At the HSE06-D3(BJ)//r2SCAN+rVV10 with a CCSD(T) cluster correction level, the etch step (*N)2(*NH)SiCl + HF(g) → (*N)(*NH)SiClF + *NH (HF breaking the Si-N back bond (to *N)) on NH₂/NH-terminated β-Si₃N₄(0001) (6.0 NH₂/nm², 6.0 NH/nm²) (1.50 nm² cell) (remark: r2SCAN+rVV10 missed its lab check on barriers; a higher saddle may lie on the way; the saddle covers only a later part of the step; the saddle covers only part of the step) shows a reverse barrier of 0.80 eV.
According to DFT (r2SCAN), Sn on Hf's site next to Sn on Hf's site in monoclinic HfO2 (space group P21/c) (charge -2, atom: Sn with 7 O at 2.16 to 2.63 Å, part of the defect) has a Bader charge of Sn (ground state) of 1.54 e.
At the HSE06 ΔSCF on r2SCAN+rVV10 geometries level, a C atom (in C2H6In; bonded to 3 H and In; one of 2 alike) of the adsorbed product of the step Si-H* + InMe3 → Si-InMe2* + CH4 on hydrogen-passivated Si₀.₅Ge₀.₅(100)-2×1 surface (one H on each dimer atom) (coverage 0.82 per nm²) (remark: its lab check passed, but had no case like this; one random arrangement of the alloy; the product may have lower forms) shows a core-level C 1s binding energy (from the vacuum level of the adsorbate-free surface, calibrated to one measured line) of 288.17 eV.
At the HSE06 ΔSCF on r2SCAN+rVV10 geometries level, an N atom (in C9H24HfN3; bonded to 2 C and Hf, and to Al of the surface; one of 2 alike) of reacted Hf(NEtMe)4 (split into C9H24HfN3 (on Al and N) and C3H8N (on Al)) on pristine AlN (101̄0) facet (coverage 0.59 per nm²) (remark: not checked against measurements; other products may be lower) shows a core-level N 1s binding-energy shift (relative to N bonded to 2 C and Hf in gaseous Hf(NEtMe)4) of 0.76 eV.
At the DFT (r2SCAN) level, an O atom (bonded to 2 In and 1 Zn; 3.50 Å from the defect) at interstitial H (charge -1; as a hydroxyl; nearest metals Zn at 2.2 Å, Zn at 2.4 Å, Zn at 2.5 Å, In at 3.0 Å and In at 3.1 Å) in amorphous In-Ga-Zn-O (In:Ga:Zn = 3:2:1) (remark: such values missed their lab check; a learned potential made the glass; the structure isn't a minimum in HSE06; it may ionize in a larger cell; metals trap two of the electrons, and in HSE06 such forms are almost never as stable as charge +1) shows a quadrupole coupling C_Q of ¹⁷O of 5.39 MHz and a field-gradient asymmetry η of 0.28.
According to RPBE//r2SCAN+rVV10, the reaction Al* + 3 F* + 3 Hdmae(g) → Al vacancy + Al(dmae)3(g) + 3 HF(g) (dmae = 2-dimethylaminoethoxide) at a top Al atom (originally bonded to 3 F and 3 O) on fluorinated α-Al₂O₃(0001), θ(F) = 10.2 nm⁻² (in a rebuilt form of the surface, 1.37 nm² cell) (remark: r2SCAN+rVV10 missed its lab check on which materials etch; the surface has many rebuilt forms, and lower ones may exist) has an overall reaction energy per atom removed of 3.73 eV.
According to r2SCAN with a full core hole, an O atom (neighbours Ga at 1.96 Å (which has 4 O), Ga at 1.97 Å (4 O), In at 2.18 Å (5 O), In at 2.38 Å (6 O); 2.25 Å from the defect) at an O vacancy (charge +2; the missing O was bonded to 1 In and 2 Ga; nearest metals Ga at 2.1 Å, In at 2.3 Å, Ga at 3.1 Å, Ga at 3.5 Å and In at 3.6 Å) in amorphous indium gallium oxide with an atomic In:Ga ratio of 1:5 (1 eV broadening, energy scale calibrated to ZnO's measured peak) (remark: such values missed their lab check; a learned potential made the glass) has an onset of the O K-edge absorption (where the cross-section reaches 0.25 Mb) of 532.68 eV, a centroid of the O K-edge absorption (over 528 to 548 eV) of 538.35 eV, a peak energy of the O K-edge absorption (1st of 3 peaks) of 534.0 eV, a peak energy of the O K-edge absorption (2nd of 3 peaks) of 537.1 eV and a peak energy of the O K-edge absorption (3rd of 3 peaks) of 540.7 eV.
According to hybrid DFT (HSE06), Si on In's site next to interstitial H in zinc-blende InP (space group F-43m) (charge +1, spin 1/2, about C3v symmetry, nucleus: P with 1 Si at 2.27 Å and 3 In at 2.60 to 2.64 Å, 4.43 Å from the atom with the most spin, mean of 3 alike) (remark: this charge is never the stable one) has a net spin on the atom (in its Voronoi cell) of 0.037 electrons, a net s spin on the atom (in its PAW sphere) of 0.002 electrons, a net p spin on the atom (in its PAW sphere) of 0.011 electrons and a net d spin on the atom (in its PAW sphere) of 0.003 electrons.